Simulation summary

Hf<sub>2</sub>ZrC<sub>2</sub>N in No. 10 was studied in DFT-PBE (remark: doubtful: it includes the strain energy of another functional's geometry), where its formation energy equals -1.28 eV per atom.